Calculated properties

Calculations on the (110) Zn2Ca2Si3 surface (Cmcm) with r²SCAN yield a surface formation energy of 0.85 J/m^2.